First-principles data

Calculations on ordered Ba0.5Ca0.5F (space group R-3m, #166) with DFT-r2SCAN yield a per-axis rms displacement of Ba atoms from equilibrium at 0 K of 0.041 angstrom, a per-axis rms displacement of Ca atoms from equilibrium at 0 K of 0.059 angstrom and a per-axis rms displacement of F atoms from equilibrium at 0 K of 0.068 angstrom. With r2SCAN+rVV10, we obtain for orthorhombic lithium selenoindate a per-axis rms displacement of Li atoms from equilibrium at 0 K of 0.093 angstrom, a per-axis rms displacement of In atoms from equilibrium at 0 K of 0.043 angstrom and a per-axis rms displacement of Se atoms from equilibrium at 0 K of 0.048 angstrom. Calculations on Ba6Os2ON6 (space group R-3, #148) with DFT-r2SCAN yield a per-axis rms displacement of Ba atoms from equilibrium at 0 K of 0.041 angstrom, a per-axis rms displacement of Os atoms from equilibrium at 0 K of 0.032 angstrom, a per-axis rms displacement of O atoms from equilibrium at 0 K of 0.067 angstrom and a per-axis rms displacement of N atoms from equilibrium at 0 K of 0.070 angstrom. Calculations on Ca2YMoO6 (space group P21/c) with r2SCAN+U yield a per-axis rms displacement of Ca atoms from equilibrium at 0 K of 0.050 angstrom, a per-axis rms displacement of Y atoms from equilibrium at 0 K of 0.035 angstrom, a per-axis rms displacement of Mo atoms from equilibrium at 0 K of 0.031 angstrom and a per-axis rms displacement of O atoms from equilibrium at 0 K of 0.060 angstrom. With r2SCAN+rVV10, we obtain for rock-salt barium monoselenide a per-axis rms displacement of Ba atoms from equilibrium at 0 K of 0.040 angstrom and a per-axis rms displacement of Se atoms from equilibrium at 0 K of 0.047 angstrom. Calculations on ErScS3 (space group Pnma, #62) with DFT-r2SCAN yield a per-axis rms displacement of Er atoms from equilibrium at 0 K of 0.038 angstrom, a per-axis rms displacement of Sc atoms from equilibrium at 0 K of 0.046 angstrom and a per-axis rms displacement of S atoms from equilibrium at 0 K of 0.052 angstrom. Calculations on Zn3CoAl8O16 (space group P-4m2, #115) with r2SCAN+U yield a per-axis rms displacement of Zn atoms from equilibrium at 0 K of 0.038 angstrom, a per-axis rms displacement of Co atoms from equilibrium at 0 K of 0.038 angstrom, a per-axis rms displacement of Al atoms from equilibrium at 0 K of 0.042 angstrom and a per-axis rms displacement of O atoms from equilibrium at 0 K of 0.048 angstrom. With DFT-r2SCAN, we obtain for Sr6(BP4O16)(PO4) (space group I-4c2) a per-axis rms displacement of Sr atoms from equilibrium at 0 K of 0.042 angstrom, a per-axis rms displacement of B atoms from equilibrium at 0 K of 0.050 angstrom, a per-axis rms displacement of P atoms from equilibrium at 0 K of 0.042 angstrom and a per-axis rms displacement of O atoms from equilibrium at 0 K of 0.063 angstrom.